First-principles data

compound, case, method, remark, net charge on the Ar atom by Bader partitioning [e], Δr_max of the host atoms [Å], distortion energy of the glass matrix [eV]
low-density a-SiO₂, "one Ar atom, saddle point at a single cell's diffusion bottleneck, in an Si8O8 ring, centered 2.36 Å from the closest atom of the guest-free glass, closest contact d(Ar–O) = 2.73 Å", r2SCAN+rVV10, the glass is a bond-switching model, 0.00, 0.41, 0.34